First-principles data

Calculations on Pd37Se6 (Amm2) with r²SCAN+rVV10 yield a density of 10.35 g/cm3, a formation energy ΔEcp relative to the most competing phases of 43 meV/atom, a cohesive energy of 4.28 eV per atom and a DOS at EF of 1.07 per eV per atom.
Calculations on V6CN (P1) with r2SCAN meta-GGA yield a density of 6.03 g/cm3, a formation energy ΔEcp relative to the most competing phases of 63 meV/atom, a cohesive energy of 5.63 eV per atom and a DOS at EF of 0.67 per eV per atom.
With r2SCAN meta-GGA, we obtain for wolframite-type MgMoO4 a density of 4.69 g/cm3, a formation energy ΔEcp relative to the most competing phases of 6 meV/atom and a cohesive energy of 5.60 eV per atom.
Calculations on zinc-blende GaN (F-43m) with r2SCAN meta-GGA yield a density of 6.11 g/cm3, a formation energy ΔEcp relative to the most competing phases of 7 meV/atom and a cohesive energy of 4.46 eV per atom. As measured, it has a density of 6.095 g/cm³ (zincblende). As measured, GaN (P63mc) has a cohesive energy of 4.48 eV per atom (printed per chemical bond, four bonds per atom pair).
With r²SCAN+rVV10, we obtain for La14Bi4O12S15 (#12) a density of 5.72 g/cm3, a formation energy ΔEcp relative to the most competing phases of 35 meV/atom and a cohesive energy of 6.00 eV per atom.
With r2SCAN meta-GGA, we obtain for Co2Ir3Zn3 (#187) a density of 13.91 g/cm3, a formation energy ΔEcp relative to the most competing phases of 137 meV/atom, a cohesive energy of 4.45 eV per atom and a DOS at EF of 0.58 per eV per atom.
Calculations on Zr5Cd2PbB8 (#156) with r2SCAN meta-GGA yield a density of 7.49 g/cm3, a formation energy ΔEcp relative to the most competing phases of 54 meV/atom, a cohesive energy of 5.98 eV per atom and a DOS at EF of 0.28 per eV per atom.
With r²SCAN+rVV10, we obtain for tetragonal TlInSe2 (I4/mcm) a density of 7.11 g/cm3, a formation energy ΔEcp relative to the most competing phases of -41 meV/atom and a cohesive energy of 3.27 eV per atom. In the lab, it shows a density of 7.18 g/cm³ (tetragonal, single crystal, 293 K).
Calculations on GaTe (#160) with r²SCAN+rVV10 yield a density of 5.40 g/cm3, a formation energy ΔEcp relative to the most competing phases of -83 meV/atom and a cohesive energy of 3.18 eV per atom. In the lab, GaTe (monoclinic, C2/m) shows a density of 5.44 g/cm³.
Calculations on Ba4AgPd2O6Br2 (#139) with r²SCAN+rVV10 yield a density of 6.66 g/cm3, a formation energy ΔEcp relative to the most competing phases of 81 meV/atom, a cohesive energy of 4.67 eV per atom and a DOS at EF of 0.19 per eV per atom.
Calculations on Gd4CuHf2O12 (#2) with r2SCAN meta-GGA yield a density of 8.31 g/cm3, a formation energy ΔEcp relative to the most competing phases of 83 meV/atom and a cohesive energy of 6.72 eV per atom.
With r2SCAN meta-GGA, we obtain for Ba3Bi2O8 (#15) (no spin) a density of 6.86 g/cm3 and a cohesive energy of 4.51 eV per atom.
With r2SCAN meta-GGA, we obtain for Mn3Cu (P4/nmm) a density of 6.80 g/cm3, a formation energy ΔEcp relative to the most competing phases of 67 meV/atom, a cohesive energy of 3.42 eV per atom and a DOS at EF of 0.63 per eV per atom.
With r²SCAN+rVV10, we obtain for Ba11Ga9C60 (#8) a density of 4.37 g/cm3, a formation energy ΔEcp relative to the most competing phases of 64 meV/atom, a cohesive energy of 6.57 eV per atom and a DOS at EF of 0.26 per eV per atom.
With r²SCAN+rVV10, we obtain for LiTlBa2Mg4Mo2O8(PO4)4 (#146) a density of 4.49 g/cm3 and a cohesive energy of 5.54 eV per atom.
Calculations on Ti3VO4 (#223) with r2SCAN meta-GGA yield a density of 4.96 g/cm3, a formation energy ΔEcp relative to the most competing phases of 125 meV/atom, a cohesive energy of 6.32 eV per atom and a DOS at EF of 0.50 per eV per atom.
Calculations on YMg15 (#156) with r2SCAN meta-GGA yield a density of 2.01 g/cm3, a formation energy ΔEcp relative to the most competing phases of 30 meV/atom, a cohesive energy of 1.86 eV per atom and a DOS at EF of 0.42 per eV per atom.
With r2SCAN meta-GGA, we obtain for GeIr4Te7 (R3) a density of 10.87 g/cm3, a formation energy ΔEcp relative to the most competing phases of 66 meV/atom, a cohesive energy of 4.33 eV per atom and a DOS at EF of 0.56 per eV per atom.
With r²SCAN+rVV10, we obtain for LiAlSiTe4 (#82) a density of 4.32 g/cm3, a formation energy ΔEcp relative to the most competing phases of 17 meV/atom and a cohesive energy of 3.38 eV per atom.
With r2SCAN meta-GGA, we obtain for Sr3SbBr3 (#221) a density of 3.90 g/cm3, a formation energy ΔEcp relative to the most competing phases of -6 meV/atom and a cohesive energy of 3.74 eV per atom.
With DFT (PBEsol), we obtain for inverse spinel Mg2TiO4 (Imma) a density of 3.56 g/cm3 and a formation energy ΔEcp relative to the most competing phases of 30 meV/atom. Experiment gives Mg2TiO4 (cubic, Fd-3m) a density of 3520 kg/m³.
With r2SCAN meta-GGA, we obtain for Ba3Ni17Ga10 (#166) a density of 7.55 g/cm3, a formation energy ΔEcp relative to the most competing phases of 67 meV/atom, a cohesive energy of 4.07 eV per atom and a DOS at EF of 0.49 per eV per atom.
With r2SCAN meta-GGA, we obtain for Li6Mg3Hf2Zr4N12 (#12) a density of 5.81 g/cm3 and a cohesive energy of 5.44 eV per atom.
Calculations on KCa2La2Fe2TiSbO12 (P21) with r2SCAN meta-GGA yield a density of 5.33 g/cm3, a formation energy ΔEcp relative to the most competing phases of 115 meV/atom and a cohesive energy of 5.69 eV per atom.
With r2SCAN meta-GGA, we obtain for SnNb3O6 (#173) a density of 5.83 g/cm3, a formation energy ΔEcp relative to the most competing phases of 194 meV/atom, a cohesive energy of 6.28 eV per atom and a DOS at EF of 0.21 per eV per atom.
With r2SCAN meta-GGA, we obtain for CaAl2ThO6 (#11) a density of 6.67 g/cm3, a formation energy ΔEcp relative to the most competing phases of 29 meV/atom and a cohesive energy of 6.78 eV per atom.
Calculations on RbAlTh2Ti2O10 (#14) with DFT (PBEsol) yield a density of 6.53 g/cm3 and a formation energy ΔEcp relative to the most competing phases of 67 meV/atom.
With r2SCAN meta-GGA, we obtain for NiCo3Sn6Te6 (#1) a density of 7.37 g/cm3, a formation energy ΔEcp relative to the most competing phases of 15 meV/atom, a cohesive energy of 3.46 eV per atom and a DOS at EF of 0.27 per eV per atom.
Calculations on V4Ge2C3 (#194) with r2SCAN meta-GGA yield a density of 6.35 g/cm3, a cohesive energy of 5.92 eV per atom and a DOS at EF of 0.59 per eV per atom.
With r2SCAN meta-GGA, we obtain for LiAlP2Se6 (#163) a density of 3.92 g/cm3, a formation energy ΔEcp relative to the most competing phases of -40 meV/atom and a cohesive energy of 3.32 eV per atom.
Calculations on Cs3MgI5 (#140) with r²SCAN+rVV10 yield a density of 4.19 g/cm3, a formation energy ΔEcp relative to the most competing phases of 1 meV/atom and a cohesive energy of 2.89 eV per atom.
Calculations on HgBe3Te4 (#186) with r²SCAN+rVV10 yield a density of 6.10 g/cm3 and a cohesive energy of 3.15 eV per atom.